First-principles data

trigonal Ga₂ScB₃N₆ (space group P3m1) was studied in PBE, where its ρ equals 4.530 g/cm^3, its average distance from each atom to its closest neighbor equals 1.703 Å, its cell length a equals 2.933 Å, its length of lattice vector c equals 14.81 Å and its Sc-site bond length averaged over the 3 nearest neighbours equals 1.970 Å.